Task: estimate the rev-vdW-DF2 result for the reaction Ru(cyclo[C(CH(CH3)2)CHCHC(CH2)CHCH])(tmm)* → Ru(tmm)* + cyclo[C(CH(CH3)2)CHCHC(CH2)CHCH]* on Ru(0001) (tmm: trimethylenemethane) (remark: close to its periodic image, so may depend on the cell's size; the barrier may be too low, as DFT didn't follow the whole path).
Answer: breaking Ru-C bond distance at the TS 3.27 Å, magnitude of the imaginary vibrational wavenumber at the saddle point, slab kept rigid 53 cm^-1, transition-state net Bader charge of the adsorbate -0.89 e and E<sub>ZPE</sub>(TS) − E<sub>ZPE</sub>(IS) 0.11 eV